Calculated properties

According to HSE06 on r2SCAN geometries, an O atom (bonded to 2 In and 2 Ga; 3.77 Å from the defect) at an O vacancy holding one H (charge +1; as H on metal; the missing O was bonded to 1 In and 2 Ga; nearest metals Ga at 1.8 Å, Ga at 2.0 Å, In at 2.6 Å, In at 3.3 Å and In at 3.3 Å) in amorphous indium gallium oxide with an atomic In:Ga ratio of 2:1 (remark: such values missed their lab check; a learned potential made the glass) has a ¹⁷O quadrupole coupling constant (C_Q) of -2.95 MHz. According to HSE06 on r2SCAN geometries, an O atom (bonded to 1 In and 2 Ga at 1.79 to 2.19 Å) in amorphous phase of In-Ga-Zn-O with 1:4:1 cation stoichiometry (quenched sample no. 4, free of defects) (remark: such values missed their lab check; a learned potential made the glass; the sign means little, as η is near 1) has a ¹⁷O quadrupole coupling constant (C_Q) of 3.92 MHz. At the LAK on r2SCAN geometries level, an O atom (bonded to 2 Ga and 1 Zn; 3.58 Å from the defect) at interstitial H (charge +1; as a hydroxyl; nearest metals Ga at 2.4 Å, Zn at 2.6 Å, In at 2.7 Å, Ga at 3.2 Å and Zn at 3.3 Å) in amorphous InGaZnO4 of low density (4.75 g/cm³) (remark: such values missed their lab check; a learned potential made the glass; includes a lasting rearrangement of the glass; the sign means little, as η is near 1) shows a ¹⁷O quadrupole coupling constant (C_Q) of 4.12 MHz. At the LAK on r2SCAN geometries level, an O atom (bonded to 2 Ga and 1 Zn; 2.67 Å from the defect) at an O vacancy (charge 0; the missing O was bonded to 1 In, 1 Ga and 1 Zn; nearest metals Ga at 1.6 Å, In at 1.6 Å, Zn at 2.0 Å, In at 3.3 Å and Zn at 3.4 Å) in amorphous phase of In-Ga-Zn-O with 2:1:2 cation stoichiometry (remark: such values missed their lab check; a learned potential made the glass) shows a ¹⁷O quadrupole coupling constant (C_Q) of 3.98 MHz. According to HSE06 on r2SCAN geometries, an O atom (bonded to 2 In and 1 Ga; 3.02 Å from the defect) at an O vacancy holding one H (charge -1; as H on metal; the missing O was bonded to 2 In, 1 Ga and 1 Zn; nearest metals Zn at 1.9 Å, In at 2.3 Å, In at 2.3 Å, Ga at 2.5 Å and In at 3.4 Å) in amorphous phase of In-Ga-Zn-O with 1:2:1 cation stoichiometry (remark: such values missed their lab check; a learned potential made the glass; it may ionize in a larger cell; metals trap two of the electrons, and in HSE06 such forms are almost never as stable as charge +1) has a ¹⁷O quadrupole coupling constant (C_Q) of 3.45 MHz. According to HSE06 on r2SCAN geometries, an O atom (neighbours Ga at 1.85 Å (which has 5 O), Ga at 1.89 Å (5 O), Zn at 2.18 Å (4 O); 2.87 Å from the defect) at an O vacancy holding one H (charge -1; as H on metal; the missing O was bonded to 1 In, 1 Ga and 1 Zn; nearest metals In at 1.8 Å, Zn at 2.1 Å, Ga at 2.3 Å, In at 3.2 Å and In at 3.3 Å) in amorphous phase of In-Ga-Zn-O with 2:3:1 cation stoichiometry (remark: such values missed their lab check; a learned potential made the glass; it may ionize in a larger cell; metals trap two of the electrons, and in HSE06 such forms are almost never as stable as charge +1; includes a lasting rearrangement of the glass) has a ¹⁷O quadrupole coupling constant (C_Q) of 6.34 MHz and an electric field gradient asymmetry parameter of 0.57. At the DFT-r2SCAN level, an O atom (bonded to 1 Ga and 2 Zn; 3.69 Å from the defect) at an O vacancy (charge +2; the missing O was bonded to 2 Ga and 2 Zn; nearest metals Zn at 2.1 Å, Ga at 2.2 Å, Ga at 2.5 Å, Zn at 2.6 Å and Zn at 3.1 Å) in amorphous gallium zinc oxide with an atomic Ga:Zn ratio of 1:2 (remark: such values missed their lab check; a learned potential made the glass; includes a lasting rearrangement of the glass) shows a ¹⁷O quadrupole coupling constant (C_Q) of 5.01 MHz and an electric field gradient asymmetry parameter of 0.38. According to LAK on r2SCAN geometries, an O atom (bonded to 1 In, 1 Ga and 1 Zn; 4.00 Å from the defect) at an O vacancy holding two H (charge 0; as two H on metals; the missing O was bonded to 1 Ga and 3 Zn; nearest metals Ga at 1.6 Å, Zn at 2.1 Å, Zn at 2.2 Å, Zn at 2.7 Å and Zn at 3.4 Å) in amorphous phase of In-Ga-Zn-O with 1:3:6 cation stoichiometry (remark: such values missed their lab check; a learned potential made the glass) has a ¹⁷O quadrupole coupling constant (C_Q) of 3.78 MHz. According to HSE06 on r2SCAN geometries, an O atom (bonded to 1 Ga and 2 Zn; 3.31 Å from the defect) at interstitial H (charge +1; as a hydroxyl; nearest metals Ga at 2.3 Å, Zn at 2.4 Å, Zn at 2.4 Å, Ga at 2.7 Å and Zn at 2.7 Å) in amorphous phase of In-Ga-Zn-O with 1:3:2 cation stoichiometry (remark: such values missed their lab check; a learned potential made the glass) has a ¹⁷O quadrupole coupling constant (C_Q) of 4.20 MHz. According to HSE06 on r2SCAN geometries, an O atom (bonded to 2 Ga at 1.77 to 1.81 Å) in amorphous In-Ga oxide (In:Ga = 1:5) (defect-free, quenched sample 6) (remark: such values missed their lab check; a learned potential made the glass) has a ¹⁷O quadrupole coupling constant (C_Q) of 5.22 MHz. According to HSE06 on r2SCAN geometries, an O atom (bonded to 3 Ga; 2.61 Å from the defect) at interstitial H (charge -1; as a hydroxyl; nearest metals Ga at 2.4 Å, Zn at 2.7 Å, Ga at 2.7 Å, Ga at 3.0 Å and Zn at 3.1 Å) in amorphous Ga-Zn oxide (Ga:Zn = 2:1) (remark: such values missed their lab check; a learned potential made the glass; metals trap two of the electrons) has a ¹⁷O quadrupole coupling constant (C_Q) of 5.76 MHz. According to LAK on r2SCAN geometries, an O atom (bonded to 3 In and 1 Zn; 3.45 Å from the defect) at an O vacancy (charge +2; the missing O was bonded to 4 In and 1 Zn; nearest metals Zn at 2.3 Å, In at 2.4 Å, In at 2.4 Å, In at 2.5 Å and In at 2.8 Å) in amorphous In-Zn oxide (In:Zn = 2:1) (remark: such values missed their lab check; a learned potential made the glass; includes a lasting rearrangement of the glass) has a ¹⁷O quadrupole coupling constant (C_Q) of 4.93 MHz. According to LAK on r2SCAN geometries, an O atom (bonded to 3 In and 1 Ga; 2.82 Å from the defect) at interstitial H (charge -1; as H on metal; nearest metals Ga at 1.7 Å, Ga at 1.9 Å, Ga at 2.8 Å, Ga at 2.9 Å and In at 3.3 Å) in amorphous phase of In-Ga-Zn-O with 3:2:1 cation stoichiometry (remark: such values missed their lab check; a learned potential made the glass; usually not the lowest form at this charge) has a ¹⁷O quadrupole coupling constant (C_Q) of 2.73 MHz. According to DFT-r2SCAN, an O atom (bonded to 3 In and 1 Zn; 2.57 Å from the defect) at an O vacancy holding two H (charge 0; as two H on metals; the missing O was bonded to 4 In; nearest metals In at 2.1 Å, In at 2.2 Å, In at 2.4 Å, In at 2.6 Å and In at 3.8 Å) in amorphous phase of In-Ga-Zn-O with 3:1:1 cation stoichiometry (remark: such values missed their lab check; a learned potential made the glass; the structure isn't a minimum in HSE06) has a ¹⁷O quadrupole coupling constant (C_Q) of 2.10 MHz and an electric field gradient asymmetry parameter of 0.81. At the LAK on r2SCAN geometries level, an O atom (bonded to 3 In and 1 Ga; 3.31 Å from the defect) at an O vacancy with one H 2.1 Å away (charge -1; as H on metal; the missing O was bonded to 2 Ga and 1 Zn; the metals nearest to the vacant site are Ga at 1.6 Å, Zn at 1.9 Å, Ga at 1.9 Å, Ga at 2.7 Å and Zn at 3.4 Å) in amorphous phase of In-Ga-Zn-O with 2:1:1 cation stoichiometry (remark: such values missed their lab check; a learned potential made the glass; it may ionize in a larger cell; metals trap two of the electrons, and in HSE06 such forms are almost never as stable as charge +1) shows a ¹⁷O quadrupole coupling constant (C_Q) of -1.17 MHz. At the DFT-r2SCAN level, an O atom (bonded to 2 In and 1 Ga; 2.76 Å from the defect) at an O vacancy (charge +2; the missing O was bonded to 4 In; nearest metals In at 2.1 Å, In at 2.4 Å, In at 2.4 Å, In at 2.7 Å and In at 3.6 Å) in amorphous In-Ga-Zn oxide (In:Ga:Zn = 10:1:1) (remark: such values missed their lab check; a learned potential made the glass) shows a ¹⁷O quadrupole coupling constant (C_Q) of 3.08 MHz and an electric field gradient asymmetry parameter of 0.83.